With vdW-DF3-opt2, we obtain for a sheet of hafnium tantalum selenide HfTaSe in P4/nmm, #129 (2L) a vacuum work function of 4.2 eV.

With PBEsol, we obtain for the (0 1 0) surface plane of Ba-Au-Cu compound Ba₃Au₄Cu₂ in C2/m, #12 (slab thickness = 6.9 Å) a vacuum work function of 3.0 eV.

Calculations on the (11-20) surface of SrMg2Zn2In2 in R-3m (9.2 Å film) with r2SCAN+D3(BJ)+SOC yield a vacuum work function of 3.8 eV.

Calculations on Ta at the Nb position (TaNb) (site 3 of 3) in a sheet of niobium rhenium selenide Nb₃ReSe₈ (1 out of 9) with PBEsol yield a vacuum work function of 5.3 eV.

Calculations on the (100) surface of Hf2RuSi2 in P4/mbm (12.5 Å film) with HSE12s yield a vacuum work function of 4.2 eV.

With r2SCAN, we obtain for the (0 0 1) surface plane of V-Ni compound V₃Ni₂ in I4/mmm, #139 (slab thickness = 9.5 Å) a vacuum work function of 5.1 eV.

Calculations on the (1 0 0) surface plane of orthorhombic RuB₂ (slab thickness = 4.3 Å) with r2SCAN+rVV10 yield a vacuum work function of 5.0 eV.

Calculations on the (112̄0) surface plane of InSbSe₂ in R3̄m, #166 (slab thickness = 18.7 Å) with TASK (remark: doubtful) yield a vacuum work function of 3.7 eV.